Calculated properties

At the DFT-PBE level, Y<sub>2</sub>InGa<sub>5</sub> in I4/mmm, tetragonal shows an elastic constant C44 of 31.25 GPa, a Poisson's ratio (Hill average) of 0.284, a longitudinal speed of sound in a polycrystal of 4.053 km/s, a transverse speed of sound in a polycrystal of 2.226 km/s and an elastic Debye temperature of 269.4 K.
According to CHGNet 0.3.0 (machine-learned potential), CaF2-type cobalt disilicide (+1.2% biaxial strain in the (001) plane) has a lowest optical phonon at the zone centre (negative if imaginary) of 29.10 cm⁻¹.
At the optB88-vdW level, ZnSnS<sub>2</sub> in Imma, orthorhombic shows a volume of 24.9 Å³/atom.
According to mBJ, Mg<sub>2</sub>CdZn<sub>3</sub>O<sub>6</sub> in P3m1, trigonal has a hole mass (harmonic mean over directions) of 1.359 m_e.